First-principles data

ordered Ba0.5Sr0.5ZrO3 (space group Pmma), Pmma atomic arrangement with 33% mixed pairs by rigid-ion Morse (force field) → energy relative to the Imm2 order -1.132 meV/atom
Hg3S2Te (space group Cm) by DFT-r2SCAN → energy relative to the Imm2 order 0.000 meV/atom
ordered Ba2.5Sr1.5CaZn (space group I4mm), I4mm atomic arrangement with 53% mixed pairs by MS-B86bl (remark: doubtful: it includes the strain energy of another functional's geometry) → energy relative to the Imm2 order 9.330 meV/atom
Cu2SnTe3 (space group Cm), Cm ordering by DFT-HSE06 (remark: doubtful: it includes the strain energy of another functional's geometry) → energy relative to the Imm2 order 64.61 meV/atom
In2AsPS6 (space group Pmmm) by N12-SX (remark: doubtful: it includes the strain energy of another functional's geometry) → energy relative to the Imm2 order -0.299 meV/atom
monoclinic Cu2GeS3 (space group Cc) by AM05 (remark: doubtful: it includes the strain energy of another functional's geometry) → energy relative to the Imm2 order -0.239 meV/atom
ordered WS0.5Se1.5 (space group C2/m) by rev-vdW-DF2 → energy relative to the Imm2 order -0.153 meV/atom
LiGe2P3 (space group Cc) by MS2 (remark: doubtful: it includes the strain energy of another functional's geometry) → energy relative to the Imm2 order -3.085 meV/atom
Ag3Pd5 (space group C2/m), C2/m atomic arrangement with 46% mixed pairs by EAM (force field) → energy relative to the Imm2 order -4.920 meV/atom
ordered PbSe0.75Te0.25 (space group Pmmm) by MACE-MPA-0 (machine-learned potential) → energy relative to the Imm2 order -3.680 meV/atom
CsBH2F2 (space group P1) by rSCAN (remark: doubtful: it includes the strain energy of another functional's geometry) → energy relative to the Imm2 order -22.44 meV/atom
NbVN2 (space group Pmm2) by MS2 (remark: doubtful: it includes the strain energy of another functional's geometry) → energy relative to the Imm2 order 16.31 meV/atom
Sn3SSeTe (space group C2/m), C2 atomic arrangement with 57% mixed pairs by DFT-PBEsol (remark: doubtful: it relaxed to a cell whose proportions differ from the given one's by over 8%) → energy relative to the Imm2 order -7.371 meV/atom
Cd3S2Te (space group Cm), Cm ordering by DFT-HSE06 → energy relative to the Imm2 order 0.005 meV/atom
Na3BrI2 (space group Cc), P1 atomic arrangement with 56% mixed pairs by DFT-PBEsol → energy relative to the Imm2 order -0.582 meV/atom
TiMoTaC3 (space group C2/c) by WC (remark: doubtful: it includes the strain energy of another functional's geometry) → energy relative to the Imm2 order -0.429 meV/atom
ZrTi2Pd5 (space group P4/mmm) by PET-OMAD-S (machine-learned potential) → energy relative to the Imm2 order -8.864 meV/atom
W3MoN4 (space group Fmm2) by BLYP (remark: doubtful: it includes the strain energy of another functional's geometry) → energy relative to the Imm2 order 1.544 meV/atom
RbKMg2BiSb (space group Aem2) by rMS-RPBEl (remark: doubtful: it includes the strain energy of another functional's geometry) → energy relative to the Imm2 order -0.254 meV/atom
Cu2SiSe3 (space group Cm), Cm atomic arrangement with 56% mixed pairs by DFT-HSE06 (remark: doubtful: it includes the strain energy of another functional's geometry) → energy relative to the Imm2 order 0.002 meV/atom
Mg5ZrTa3 (space group C2/c) by r2SCAN+SOC (remark: doubtful: it includes the strain energy of another functional's geometry) → energy relative to the Imm2 order 0.301 meV/atom
Li3Y3Pd2PtSi3 (space group Cc) by LC-ωPBE (remark: doubtful: it includes the strain energy of another functional's geometry) → energy relative to the Imm2 order 0.074 meV/atom
La4Pt2Pd2As3P (space group Pmm2) by SevenNet-l3i5 (machine-learned potential) → energy relative to the Imm2 order -0.064 meV/atom
YSc2In2N5 (space group C2/c) by LAK (remark: doubtful: it includes the strain energy of another functional's geometry) → energy relative to the Imm2 order -2.045 meV/atom